Formula	System	Functional	Remark	IE from the bulk valence band edge (two-face mean) [eV]
a free-standing (112) film of 8 cation layers cut from tetragonal (P42/nmc) HfO2	indexed on a 3.6 × 3.6 × 5.2 Å cell, with 3 HCl taken up on each face per 36 Å² cell	r²SCAN+rVV10	the same calculation in HSE06 missed its lab check; it may have no barrier to the lower form; sensitive to the arrangement of H; only metastable; the k-mesh can miss a band edge	9.11
unsupported 8-cation-layer Hf₀.₅Zr₀.₅O₂ (112) slab cleaved from the tetragonal P42/nmc phase	indexed on a 3.6 × 3.6 × 5.2 Å cell, Hf and Zr in alternate planes, at +3% biaxial strain, bare	one-shot HSE06 on r²SCAN+rVV10 orbitals and geometries	this method missed its lab check; it may have no barrier to the lower form; only metastable; the k-mesh can miss a band edge	7.72
a free-standing (110) film of 8 cation layers cut from polar orthorhombic (Pca21) ZrO2	polar axis c, with 1 NH3 taken up on each face per 37 Å² cell	r²SCAN+rVV10	the same calculation in HSE06 missed its lab check; sensitive to the arrangement of H; the k-mesh can miss a band edge	6.12
a free-standing (110) film of 4 cation layers cut from rutile (P42/mnm) TiO2	2×1 cell, with 5 H2O taken up on each face per 38 Å² cell	r²SCAN+rVV10	the same calculation in HSE06 missed its lab check; some molecules are loosely bound and turn easily; sensitive to the arrangement of H; the k-mesh can miss a band edge	6.64